{"formula": "4H-SiC", "case": "Ti_Si-O_C complex, 4H polytype, charge -1, spin 1/2, on the hexagonal site of C and the quasi-cubic site of Si, about Cs symmetry, nucleus: Si with 4 C at 1.84 to 1.91 Å, 3.34 Å from the atom with the most spin, mean of 2 alike", "xc": "PBEsol on HSE06 geometries", "remark": "the isotropic part lacks core polarization", "A_iso(²⁹Si) [MHz]": -15.5, "²⁹Si anisotropic hyperfine parameter b (with A∥ = a + 2b) [MHz]": -0.43}